According to r²SCAN, an O atom (bonded to 1 In and 3 Zn; 3.14 Å from the defect) at an O vacancy (charge 0; the missing O was bonded to 1 In and 3 Zn; nearest metals In at 1.9 Å, Zn at 2.0 Å, Zn at 2.5 Å, Zn at 2.6 Å and Zn at 3.3 Å) in amorphous In-Zn oxide (In:Zn = 1:2) (remark: such values missed their lab check; a learned potential made the glass; the structure isn't a minimum in HSE06; includes a lasting rearrangement of the glass) has a C_Q (e²qQ/h) of ¹⁷O of -2.14 MHz and an asymmetry parameter of the nuclear quadrupole interaction of 0.49.

At the HSE06 on r2SCAN geometries level, an O atom (bonded to 1 In and 2 Ga; 2.72 Å from the defect) at an O vacancy holding one H (charge -1; as H on metal; the missing O was bonded to 2 In and 1 Ga; nearest metals Ga at 2.0 Å, In at 2.6 Å, In at 2.9 Å, Ga at 2.9 Å and Zn at 3.3 Å) in amorphous InGaZnO4 with a low mass density of 5.53 g cm⁻³ (remark: such values missed their lab check; a learned potential made the glass; metals trap two of the electrons, and in HSE06 such forms are almost never as stable as charge +1) shows a C_Q (e²qQ/h) of ¹⁷O of 5.53 MHz.

According to LAK on r2SCAN geometries, an O atom (bonded to 2 Ga and 1 Zn; 2.95 Å from the defect) at an O vacancy holding two H (charge 0; as two H on metals; the missing O was bonded to 2 Ga and 1 Zn; nearest metals Ga at 1.9 Å, Ga at 2.0 Å, Zn at 2.2 Å, Ga at 3.1 Å and Ga at 3.2 Å) in amorphous InGaZnO_x (In/Ga/Zn molar ratio 1/3/2) (remark: such values missed their lab check; a learned potential made the glass) has a C_Q (e²qQ/h) of ¹⁷O of 4.49 MHz.

According to r2SCAN with semicore states, an O atom (bonded to 4 In at 2.18 to 2.37 Å) in amorphous form of In2O3 (defect-free, quenched sample 4) (remark: such values missed their lab check; a learned potential made the glass) has a C_Q (e²qQ/h) of ¹⁷O of 3.42 MHz.

At the r²SCAN level, an O atom (bonded to 2 In and 1 Ga; 3.07 Å from the defect) at interstitial H (charge -1; as H on metal; nearest metals Ga at 1.7 Å, In at 2.0 Å, In at 2.7 Å, Ga at 3.0 Å and In at 3.6 Å) in amorphous In-Ga mixed oxide with a molar In-to-Ga ratio of 1:1 (remark: such values missed their lab check; a learned potential made the glass; usually not the lowest form at this charge) shows a C_Q (e²qQ/h) of ¹⁷O of 4.14 MHz and an asymmetry parameter of the nuclear quadrupole interaction of 0.74.

According to LAK on r2SCAN geometries, an O atom (bonded to 2 Ga and 1 Zn; 3.18 Å from the defect) at an O vacancy holding one H (charge +1; as H on metal; the missing O was bonded to 3 Ga; nearest metals Ga at 1.7 Å, Ga at 2.0 Å, Ga at 2.7 Å, Zn at 3.2 Å and Zn at 3.2 Å) in amorphous Ga-Zn mixed oxide with a molar Ga-to-Zn ratio of 1:1 (remark: such values missed their lab check; a learned potential made the glass) has a C_Q (e²qQ/h) of ¹⁷O of 4.34 MHz.

At the HSE06 on r2SCAN geometries level, an O atom (bonded to 3 Ga at 1.86 to 1.91 Å) in amorphous In-Ga mixed oxide with a molar In-to-Ga ratio of 1:5 (defect-free, quenched sample 1) (remark: such values missed their lab check; a learned potential made the glass) shows a C_Q (e²qQ/h) of ¹⁷O of 4.75 MHz.

At the HSE06 on r2SCAN geometries level, an O atom (bonded to 1 Ga and 2 Zn; to 1 Ga and 3 Zn without the defect; 2.98 Å from the defect) at interstitial H (charge -1; as a hydroxyl; nearest metals Ga at 2.3 Å, Zn at 2.4 Å, Ga at 2.7 Å, Ga at 2.8 Å and Zn at 2.9 Å) in amorphous Ga-Zn oxide (Ga:Zn = 1:2) (remark: such values missed their lab check; a learned potential made the glass; metals trap two of the electrons, and in HSE06 such forms are almost never as stable as charge +1) shows a C_Q (e²qQ/h) of ¹⁷O of 5.16 MHz.

At the HSE06 on r2SCAN geometries level, an O atom (bonded to 4 In at 2.11 to 2.26 Å) in amorphous InGaZnO_x (In/Ga/Zn molar ratio 10/1/1) (defect-free, quenched sample 2) (remark: such values missed their lab check; a learned potential made the glass) shows a C_Q (e²qQ/h) of ¹⁷O of -2.88 MHz.

At the LAK on r2SCAN geometries level, an O atom (bonded to 1 In, 2 Ga and 1 Zn; 3.28 Å from the defect) at an O vacancy (charge 0; the missing O was bonded to 2 Ga and 1 Zn; nearest metals Zn at 1.5 Å, Ga at 1.6 Å, Ga at 2.3 Å, Ga at 2.5 Å and Ga at 3.4 Å) in amorphous InGaZnO_x (In/Ga/Zn molar ratio 2/1/1) (remark: such values missed their lab check; a learned potential made the glass) shows a C_Q (e²qQ/h) of ¹⁷O of -1.43 MHz.

According to r2SCAN with semicore states, an O atom (bonded to 1 In, 1 Ga and 1 Zn at 1.82 to 2.13 Å) in amorphous InGaZnO_x (In/Ga/Zn molar ratio 2/3/1) (defect-free, quenched sample 1) (remark: such values missed their lab check; a learned potential made the glass) has a C_Q (e²qQ/h) of ¹⁷O of 4.84 MHz.

At the r²SCAN level, an O atom (bonded to 1 In and 2 Ga at 1.86 to 2.10 Å) in amorphous InGaZnO_x (In/Ga/Zn molar ratio 1/1/2) (defect-free, quenched sample 6) (remark: such values missed their lab check; a learned potential made the glass) shows a C_Q (e²qQ/h) of ¹⁷O of 5.96 MHz and an asymmetry parameter of the nuclear quadrupole interaction of 0.32.

According to LAK on r2SCAN geometries, an O atom (bonded to 3 In and 1 Ga; 3.84 Å from the defect) at interstitial H (charge -1; as H on metal; nearest metals Ga at 1.6 Å, Ga at 2.1 Å, Ga at 3.1 Å, In at 3.2 Å and In at 3.2 Å) in amorphous InGaZnO_x (In/Ga/Zn molar ratio 3/1/1) (remark: such values missed their lab check; a learned potential made the glass; usually not the lowest form at this charge) has a C_Q (e²qQ/h) of ¹⁷O of -2.89 MHz.

According to r²SCAN, an O atom (bonded to 1 In and 2 Ga; 3.17 Å from the defect) at an O vacancy holding two H (charge +2; as one H on metal and a hydroxyl; the missing O was bonded to 1 In and 2 Ga; nearest metals Ga at 1.8 Å, In at 2.1 Å, Ga at 2.2 Å, In at 3.3 Å and Ga at 3.6 Å) in amorphous In-Ga mixed oxide with a molar In-to-Ga ratio of 1:2 (remark: such values missed their lab check; a learned potential made the glass; the structure isn't a minimum in HSE06) has a C_Q (e²qQ/h) of ¹⁷O of -5.42 MHz and an asymmetry parameter of the nuclear quadrupole interaction of 0.63.

At the LAK on r2SCAN geometries level, an O atom (bonded to 3 In and 1 Zn; 3.23 Å from the defect) at interstitial H (charge -1; as H on metal; nearest metals In at 1.8 Å, Zn at 1.8 Å, Ga at 2.8 Å, In at 2.9 Å and Zn at 3.0 Å) in amorphous InGaZnO_x (In/Ga/Zn molar ratio 4/2/3) (remark: such values missed their lab check; a learned potential made the glass; usually not the lowest form at this charge) shows a C_Q (e²qQ/h) of ¹⁷O of 1.58 MHz.

At the r²SCAN level, an O atom (bonded to 1 In, 1 Ga and 1 Zn; 2.81 Å from the defect) at an O vacancy holding one H (charge +1; as H on metal; the missing O was bonded to 3 Ga; nearest metals Ga at 1.9 Å, Ga at 2.3 Å, Ga at 2.3 Å, Zn at 2.5 Å and Ga at 3.4 Å) in amorphous In-Ga-Zn oxide (In:Ga:Zn = 1:2:1) (remark: such values missed their lab check; a learned potential made the glass) shows a C_Q (e²qQ/h) of ¹⁷O of 5.69 MHz and an asymmetry parameter of the nuclear quadrupole interaction of 0.10.

According to r²SCAN, an O atom (bonded to 1 In and 2 Ga; 3.36 Å from the defect) at an O vacancy (charge 0; the missing O was bonded to 1 In and 2 Ga; nearest metals Ga at 1.6 Å, Ga at 1.7 Å, In at 2.0 Å, Ga at 3.0 Å and Ga at 3.3 Å) in amorphous InGaZnO_x (In/Ga/Zn molar ratio 1/4/1) (remark: such values missed their lab check; a learned potential made the glass) has a C_Q (e²qQ/h) of ¹⁷O of 4.09 MHz and an asymmetry parameter of the nuclear quadrupole interaction of 0.37.

According to LAK on r2SCAN geometries, an O atom (bonded to 1 In and 3 Zn; 2.66 Å from the defect) at an O vacancy holding one H (charge -1; as H on metal; the missing O was bonded to 1 In and 3 Zn; nearest metals Zn at 1.5 Å, Zn at 1.7 Å, Zn at 1.8 Å, Zn at 2.6 Å and Zn at 2.9 Å) in amorphous In-Zn mixed oxide with a molar In-to-Zn ratio of 1:3 (remark: such values missed their lab check; a learned potential made the glass; metals trap two of the electrons, and in HSE06 such forms are almost never as stable as charge +1) has a C_Q (e²qQ/h) of ¹⁷O of -2.43 MHz.

At the LAK on r2SCAN geometries level, an O atom (bonded to 3 In and 1 Zn; 2.85 Å from the defect) at an O vacancy holding two H (charge 0; as two H on metals; the missing O was bonded to 4 In and 1 Zn; nearest metals Zn at 1.7 Å, In at 2.4 Å, In at 2.6 Å, In at 2.7 Å and In at 2.7 Å) in amorphous In-Zn mixed oxide with a molar In-to-Zn ratio of 5:1 (remark: such values missed their lab check; a learned potential made the glass; the sign means little, as η is near 1) shows a C_Q (e²qQ/h) of ¹⁷O of 1.99 MHz.

At the HSE06 on r2SCAN geometries level, an O atom (bonded to 3 In and 1 Ga at 2.03 to 2.39 Å) in amorphous InGaZnO_x (In/Ga/Zn molar ratio 4/1/1) (defect-free, quenched sample 4) (remark: such values missed their lab check; a learned potential made the glass) shows a C_Q (e²qQ/h) of ¹⁷O of 1.61 MHz.

According to r²SCAN, an O atom (bonded to 2 Ga and 1 Zn; 2.94 Å from the defect) at an O vacancy holding two H (charge +2; as one H on metal and a hydroxyl; the missing O was bonded to 1 Ga and 3 Zn; nearest metals Ga at 1.8 Å, Zn at 2.1 Å, Zn at 2.3 Å, Zn at 2.8 Å and Zn at 3.3 Å) in amorphous InGaZnO_x (In/Ga/Zn molar ratio 1/3/6) (remark: such values missed their lab check; a learned potential made the glass; the structure isn't a minimum in HSE06) has a C_Q (e²qQ/h) of ¹⁷O of -4.92 MHz and an asymmetry parameter of the nuclear quadrupole interaction of 0.79.

At the LAK on r2SCAN geometries level, an O atom (bonded to 3 Ga at 1.83 to 1.87 Å) in amorphous Ga-Zn oxide (Ga:Zn = 2:1) (defect-free, quenched sample 2) (remark: such values missed their lab check; a learned potential made the glass) shows a C_Q (e²qQ/h) of ¹⁷O of 5.17 MHz.

According to HSE06 on r2SCAN geometries, an O atom (bonded to 2 In and 1 Zn; 3.14 Å from the defect) at an O vacancy (charge +2; the missing O was bonded to 3 In; nearest metals In at 2.1 Å, In at 2.6 Å, In at 3.4 Å, In at 3.5 Å and In at 3.5 Å) in amorphous In-Zn oxide (In:Zn = 2:1) (remark: such values missed their lab check; a learned potential made the glass) has a C_Q (e²qQ/h) of ¹⁷O of 4.64 MHz.

At the r2SCAN with semicore states level, an O atom (bonded to 1 Ga and 3 Zn at 1.88 to 2.20 Å) in amorphous In-Ga-Zn oxide (In:Ga:Zn = 1:1:4) (defect-free, quenched sample 1) (remark: such values missed their lab check; a learned potential made the glass) shows a C_Q (e²qQ/h) of ¹⁷O of -2.46 MHz.